Computed values

hydroxylated m-HfO2(-111) with terminal and bridging OH coverages of 2.3 and 2.3 nm⁻², O atom (bonded to C, and to Hf of the surface; accepting an H bond from O) of intact adsorbed 2,2,6,6-tetramethyl-3,5-heptanedione (enol), adsorption density 0.57 nm⁻² by HSE06 ΔSCF on r2SCAN+rVV10 geometries (remark: not checked against measurements; at best metastable, as a reacted form is lower) → core-level O 1s binding-energy shift (relative to O bonded to C in gaseous Hthd) 0.39 eV